[r²SCAN] LiNbO3-type MnSnO3(11-23) surface: specific surface energy = 1.0 J m-2
[r²SCAN] hexagonal K2NiP(21-30) surface (P-6m2, hexagonal), spin-paired calculation: specific surface energy = 0.4 J m-2
[r²SCAN] monoclinic VPd2(31-1) surface (C2/c, monoclinic): specific surface energy = 1.8 J m-2
[r²SCAN] Ti3V2N5 (P63/mmc), (10-12) surface: specific surface energy = 2.1 J m-2
[r2SCAN+U] monoclinic Mn2MoF7(10-1) surface (P2_1, monoclinic): specific surface energy = 0.5 J m-2
[r²SCAN] cubic MnFe2(110) surface (Fd-3m, cubic): specific surface energy = 2.0 J m-2
[r²SCAN] orthorhombic V2P(001) surface (Amm2, orthorhombic): specific surface energy = 2.2 J m-2
[r²SCAN] rhombohedral Cs3K7BaSb4(02-21) surface (R3m, rhombohedral): specific surface energy = 0.2 J m-2
[r²SCAN] tetragonal La5Fe2Nb2Si2N7(001) surface (I4/mmm, tetragonal): specific surface energy = 0.9 J m-2
[r²SCAN] MnCu3Al4 (R-3m), (10-11) surface: specific surface energy = 1.4 J m-2
[r2SCAN+rVV10] monoclinic FeTe2(100) surface (C2/m, monoclinic): specific surface energy = 0.4 J m-2
[r²SCAN] cubic Be3N2(111) surface: specific surface energy = 1.4 J m-2
[r²SCAN] B4C (Cmc21), (100) surface (remark: may be polar): specific surface energy = 3.5 J m-2
[r2SCAN+rVV10] rhombohedral TlSbS2(0001) surface (R-3m, rhombohedral): specific surface energy = 0.3 J m-2
[r2SCAN+rVV10] tetragonal CuFe2O2F4(210) surface (P4_2/mnm, tetragonal) (remark: may be polar): specific surface energy = 1.2 J m-2
[r²SCAN] hexagonal Y2NiAs2(10-12) surface (P6_3/mmc, hexagonal), spin-paired calculation: specific surface energy = 1.3 J m-2